DFT results

Q: What does HSE06//r²SCAN+rVV10 give for (0001) surface of fluorinated α-Al2O3, 15.3 bridging fluorine atoms per nm², with a further 2.9 HF per nm² adsorbed (1.37 nm^2 surface supercell) (remark: a rebuilt layer, which a real surface needn't reach)?
A: The highest occupied level of the slab's upper half (relative to vacuum) is -9.51 eV and the lowest unoccupied level of the slab's upper half (relative to vacuum) is -1.64 eV.

Q: What does r²SCAN+rVV10 give for GaN(10-10), initially unterminated, after 2.0 N/nm² were exchanged for 3 F each (0.99 nm^2 surface supercell)?
A: The highest occupied level of the slab's upper half (relative to vacuum) is -8.32 eV and the lowest unoccupied level of the slab's upper half (relative to vacuum) is -5.32 eV.

Task: estimate the HSE06//r²SCAN+rVV10 result for a rearranged form of hydroxylated tetragonal SrTiO3(001), SrO-ended, with OH that bridge two Sr and lattice OH (1.21 nm^2 surface supercell).
Answer: highest occupied level of the slab's upper half (relative to vacuum) -5.66 eV and lowest unoccupied level of the slab's upper half (relative to vacuum) -1.96 eV

Q: What does r²SCAN+rVV10 give for initially bare Ge(100), with buckled dimers (p(2×2)), after adsorbing 9.4 I per nm² (1.28 nm² cell) (remark: a rebuilt layer, which a real surface needn't reach; this method missed its lab check on level shifts)?
A: The highest occupied level of the slab's upper half (relative to vacuum) is -6.08 eV and the lowest unoccupied level of the slab's upper half (relative to vacuum) is -4.99 eV.

Task: estimate the HSE06//r²SCAN+rVV10 result for I/InP(110) with 2.7 I atoms nm⁻² adsorbed on the originally clean surface (1.47 nm^2 surface supercell) (remark: a rebuilt layer, which a real surface needn't reach; r2SCAN+rVV10 missed its lab check on level shifts).
Answer: highest occupied level of the slab's upper half (relative to vacuum) -6.19 eV and lowest unoccupied level of the slab's upper half (relative to vacuum) -4.48 eV

Q: What does r²SCAN+rVV10 give for H-adsorbed wurtzite ZnO(10-10) (11.9 atoms/nm², initially bare) (1.34 nm^2 surface supercell) (remark: a rebuilt layer, which a real surface needn't reach)?
A: The highest occupied level of the slab's upper half (relative to vacuum) is -5.32 eV and the lowest unoccupied level of the slab's upper half (relative to vacuum) is -2.58 eV.

Task: estimate the HSE06//r²SCAN+rVV10 result for initially bare diamond(100), with symmetric dimers (2×1), after adsorbing 4.0 HCl per nm² (1.01 nm^2 surface supercell) (remark: r2SCAN+rVV10 missed its lab check on level shifts; r2SCAN+rVV10's magnetism here may be an artefact).
Answer: highest occupied level of the slab's upper half (relative to vacuum) -6.68 eV and lowest unoccupied level of the slab's upper half (relative to vacuum) -3.24 eV

Q: What does r²SCAN+rVV10 give for the pristine monoclinic ZrO2(-111) slab after adding 1.5 HCl per nm² as adsorbate (1.33 nm^2 surface supercell)?
A: The highest occupied level of the slab's upper half (relative to vacuum) is -7.13 eV and the lowest unoccupied level of the slab's upper half (relative to vacuum) is -2.92 eV.